Calculated properties

| formula | symmetry | system | theory | net magnetic moment of the simulation cell (spin only) [μ_B] | largest atomic spin magnetic moment [μ_B] |
|---|---|---|---|---|---|
| orthorhombic SiGe | Pmma | Ta_Si defect, 1-in-16 replacement | rSCAN | 1 | 0.535 |
| InGa3N4 | P63mc | neutral Ga interstitial, 48-atom cell | r2SCAN meta-GGA | 0.926 | 0.101 |